Within hybrid DFT (HSE06), Na2CO3 (C2/m) is found to have a computed smallest direct band-gap energy E_g,dir of 5.83 eV, a density of 2.54 g cm⁻³ and an E_compound − E_competing phases of -228 meV atom⁻¹. Experimentally, it has a density of 2.54 g/cm³ (natrite).
Within r2SCAN+U, Lu₇Cr₅O₁₈ (No. 14) is found to have a computed smallest direct band-gap energy E_g,dir of 2.96 eV.
CuCrO₄ (No. 15) was studied in r2SCAN+U, where its computed smallest direct band-gap energy E_g,dir equals 1.07 eV.
VI₂ (No. 227) was studied in r2SCAN+U+rVV10, where its computed smallest direct band-gap energy E_g,dir equals 2.79 eV.
TaFeRuAl (F-43m) was studied in hybrid DFT (HSE06), where its computed smallest direct band-gap energy E_g,dir equals 1.36 eV.
Within r2SCAN+rVV10, CsCuSe (No. 167) is found to have a computed smallest direct band-gap energy E_g,dir of 2.20 eV.
Within hybrid DFT (HSE06), alpha-PdCl₂ is found to have a computed smallest direct band-gap energy E_g,dir of 2.83 eV.
Within hybrid DFT (HSE06), Mn₃O₂F₂ (No. 12) is found to have a computed smallest direct band-gap energy E_g,dir of 1.53 eV.